DFT results

compound, symmetry, case, theory, remark, electron affinity (EA) [eV]
MgNb2S4, Pnnm, "(001) surface, 5.0 Å film", HISS, -, 4.30
potassium sulfide K2S3, Cmc21, "(100)-oriented surface, 14.3 Å thick", GGA-PBEsol, -, 3.48
potassium sodium rhodium fluoride K2NaRhF6, Fm-3m, "(110)-oriented surface, 5.9 Å thick", GGA-PBEsol, -, 2.94
WMoTe2SSe, -, 2D form, rev-vdW-DF2, doubtful, 3.94